DFT results

Compound	Space group	System	Theory	Result
Re5In	Cmmm	-	DFT-r2SCAN	Debye temperature from elastic wave velocities 282.5 K
dry ice (CO2)	-	ε_[110] = -1.5%, uniaxial	DSH	theoretical smallest direct gap 12.28 eV